r²SCAN+rVV10//rev-vdW-DF2 run on decomposition of surface-bound MoO₂Cl₂ to surface-bound MoO₂Cl and chlorine adatom on Mo(321) (remark: this method puts whole depositions too far uphill) finished: surface reaction energy ΔE, each adsorbate in its own cell = -0.67 eV